Ru (0001), bare, reaction Ti(NMe2)4 → Ti(NMe2)3* + NMe2* (Ti(NMe2)4 = tetrakis(dimethylamido)titanium) at a full inhibitor layer of acetylacetone (enol) (bound by Hacac → C5H7O2* + ½ H2; 2.5 per nm²), less one molecule per cell,, slab cell with a surface area of 1.57 nm² by r2SCAN+rVV10 (remark: not checked against measurements; from a constrained structure, not a true saddle; the inhibitors move aside, over an unknown barrier) → TS energy relative to separated reactants 1.27 eV, barrier height measured from the adsorbed state 2.26 eV, ΔE‡ shift of the TS level by the inhibitor (inhibited − uninhibited, best site on each) 4.26 eV
amorphous SiO2 with 4.1 OH per nm², reaction [C2H3O2]* + Mo(CO)6 → [C2H3O2]Mo(CO)5* + CO at a full inhibitor layer of acetic acid (bound by AcOH + OH* → C2H3O2* + H2O; 3.4 per nm²), 1.45 nm² cell by rev-vdW-DF2//r2SCAN+rVV10 (remark: not checked against measurements; from a constrained structure, not a true saddle; one patch of a glass that a learned potential made; the slab has a lower form) → TS energy relative to separated reactants 0.84 eV, barrier height measured from the adsorbed state 1.39 eV
amorphous Si3N4 with 4.3 NH2 and 4.3 NH per nm², reaction N-H* + Ru(EtCp)2 → N-Ru(EtCp)* + EtCpH (Ru(EtCp)2 = bis(ethylcyclopentadienyl)ruthenium) at a full inhibitor layer of butanal (bound by butanal → C4H8O*; 0.9 per nm²), 1.16 nm² cell by HSE06-D3(BJ)//r2SCAN+rVV10 (remark: not checked against measurements; its edge-sharing tetrahedra may be unusually reactive; one patch of a glass that a learned potential made; the slab has a lower form) → TS energy relative to separated reactants 1.58 eV, barrier height measured from the adsorbed state 2.76 eV, ΔE‡ shift of the TS level by the inhibitor (inhibited − uninhibited, best site on each) -0.10 eV, reaction energy to the adsorbed products, relative to the separated reactants 0.75 eV, overall reaction energy, separated reactants to separated products 1.77 eV
amorphous Al2O3 with 7.2 OH per nm², reaction [C3H7O]* + MoO2Cl2 → Cl* + [C3H7O]MoO2Cl at a full inhibitor layer of isopropanol (bound by iPrOH + OH* → C3H7O* + H2O; 3.6 per nm²), 1.11 nm² cell by rev-vdW-DF2//r2SCAN+rVV10 (remark: not checked against measurements; from a constrained structure, not a true saddle; one patch of a glass that a learned potential made; the constraint may raise the top; the slab has a lower form; the true top may be higher) → TS energy relative to separated reactants 0.30 eV, barrier height measured from the adsorbed state 0.61 eV
bare W(110), reaction CoCp2 → C10H9Co* + H* (by C-H scission; CoCp2 = bis(cyclopentadienyl)cobalt), 1.13 nm² cell by r2SCAN+rVV10 (remark: this method missed its lab check on barriers) → TS energy relative to separated reactants -3.63 eV